Calculated properties

formula	symmetry	case	method	ionisation energy [eV]
BaSi7P10 (01-1) surface	P1	terminated by P over Si, from the bulk band edges	r2SCAN	5.78
SnSe5 (40-1) surface	C2/m	terminated by Se over Se, Se and Se, from the bulk band edges	r2SCAN+rVV10	6.04
monoclinic Y2O3	C2/m	(100) surface, ending in O over Y, from the bulk band edges	r2SCAN	5.57
wurtzite-stannite Cu2CdGeS4	Pmn21	(010) surface, ending in 2 S over 2 Cu, from the bulk band edges	HSE06	5.81
yttrium ruthenate pyrochlore (110) surface	-	terminated by a half-occupied layer of O over a half-occupied layer of YRu, a half-occupied layer of O and YRuO3, from the bulk band edges	r2SCAN	4.35
Sr3Ga3N5 (100) surface	P-1	terminated by N over 2 Sr, from the bulk band edges	r2SCAN	3.19
C24H18CuN2O8 (101) surface	P-1	terminated by OH (out of OH2) over C2OH (out of C3OH), C5O2H3 (out of C5O2NH4) and Cu, from the bulk band edges	HSE06	6.41
Sr2InTaO6 (11-1) surface	C2/m	terminated by Sr1.5O1.5 (out of Sr2O2) over O, from the bulk band edges	r2SCAN	4.64